Computed values

The etch step (*O)2Si(OH)2 + H2O(g) + NH3(g) → (*O)Si(OH)3 + *OH + NH3(g) (H2O breaking the Si-O back bond, with NH3 as the proton's relay; once the site has reacted with 1 H2O) on α-cristobalite SiO2(101) with 4.9 single silanols per nm² (1.63 nm² cell) was studied in HSE06-D3(BJ)//r²SCAN+rVV10 (remark: r2SCAN+rVV10 missed its lab check on barriers; a better way to the gas may need less; a higher saddle may lie on the way; the saddle covers only a later part of the step), where its overall barrier (largest rise from any state to a later one, desorption included) equals 1.26 eV.